Calculated properties

[PBEsol] Zr4CO (#30), neutral oxygen vacancy defect (v_O), calculated in a cell of 24 atoms: density of states within about 0.4 eV of the Fermi level = 0.798 states/eV per atom
[OFR2] Zr3Ti2NbN6 (#156), carbon on the nitrogen site (C_N) (site 3 of 6), with 4.17% carbon: density of states within about 0.4 eV of the Fermi level = 0.380 states/eV per atom